DFT results

Task: estimate the r2SCAN result for the (110) Co1 Ge3 Pd2 Ti3 surface (Amm2) (3.5-Å-thick slab).
Answer: DOS near E_F (about ±0.2 eV) 0.835 states/eV per atom

Task: estimate the AM05 result for the (001) α-iron surface (9.8-Å-thick slab).
Answer: DOS near E_F (about ±0.2 eV) 1.178 states/eV per atom, degree of spin polarisation around E_F -13.78 % and highest spin magnetic moment among all atomic sites 3.073 μ_B

Q: What does PBEsol give for a (100)-cut slab of Al1 Cu1 (approximately 9 Å thick, with Ni on the outermost Al sites)?
A: The DOS near E_F (about ±0.2 eV) is 0.504 states/eV per atom.

Task: estimate the PBE result for the (11-20) surface of GeSi3C3Sn (P3m1) (8.4 Å film).
Answer: DOS near E_F (about ±0.2 eV) 0.224 states/eV per atom

Task: estimate the PBEsol result for As3 B1 In2 (Imm2).
Answer: DOS near E_F (about ±0.2 eV) 0.032 states/eV per atom

Task: estimate the rSCAN result for the (110) C1 Ge1 Si2 surface (Pmn2_1) (9.2-Å-thick slab).
Answer: DOS near E_F (about ±0.2 eV) 0.179 states/eV per atom

Task: estimate the PBEsol result for the (100) Cr1 Mn1 Nb2 P2 surface (Pmn2_1) (3.5-Å-thick slab).
Answer: DOS near E_F (about ±0.2 eV) 0.846 states/eV per atom, degree of spin polarisation around E_F 3.31 % and highest spin magnetic moment among all atomic sites 0.873 μ_B

Task: estimate the PBE result for the (110) B1 hafnium nitride surface (8.0-Å-thick slab).
Answer: DOS near E_F (about ±0.2 eV) 0.616 states/eV per atom

Q: What does revPBE give for a (001)-cut slab of Hg2 Mg1 (around 14 Å in thickness, indices relative to the ordered structure's axes)?
A: The DOS near E_F (about ±0.2 eV) is 0.384 states/eV per atom.

Q: What does PBE+D3(BJ) give for a 2D sheet of Hf1 Se6 Zr1 (Pm) (2 monolayers) (remark: doubtful)?
A: The DOS near E_F (about ±0.2 eV) is 0.142 states/eV per atom.

Task: estimate the PBEsol result for RuRhCoAl3 (Amm2).
Answer: DOS near E_F (about ±0.2 eV) 0.280 states/eV per atom

Task: estimate the PBEsol result for the (110) surface of NiSi2 (Fm-3m) (7.6 Å film).
Answer: DOS near E_F (about ±0.2 eV) 0.265 states/eV per atom

Task: estimate the PBEsol result for Pd3 Pt2 (Immm).
Answer: DOS near E_F (about ±0.2 eV) 2.001 states/eV per atom

Q: What does AM05 give for the (110) Si4 Ti1 V1 surface (F222) (4.0-Å-thick slab)?
A: The DOS near E_F (about ±0.2 eV) is 0.673 states/eV per atom.

Q: What does BLYP give for the (110) Fe1 Sb1 Ti1 surface (F-43m) (6.2-Å-thick slab)?
A: The DOS near E_F (about ±0.2 eV) is 0.808 states/eV per atom, the degree of spin polarisation around E_F is -45.81 % and the highest spin magnetic moment among all atomic sites is 1.714 μ_B.

Task: estimate the PBE result for a (010) film of HfTiSi2 (about 10 Å thick (on the ordered crystal's own axes), with Zr for the outermost Hf).
Answer: DOS near E_F (about ±0.2 eV) 0.643 states/eV per atom, degree of spin polarisation around E_F -6.34 % and highest spin magnetic moment among all atomic sites 0.171 μ_B